Calculated properties

Q: What does r²SCAN give for Ti3AgC (Pm-3m)?
A: The mean Bader effective charge Q_B of Ti is 1.43 e, the mean Bader effective charge Q_B of Ag is -1.94 e and the mean Bader effective charge Q_B of C is -2.34 e.

Q: What does r²SCAN give for Pd6AgAu5 (Cmmm)?
A: The 4d-projected local density of states at the Fermi level per eV per palladium atom is 0.71, the 4d-projected local density of states at the Fermi level per eV per silver atom is 0.12 and the 5d-projected local density of states at the Fermi level per eV per gold atom is 0.34.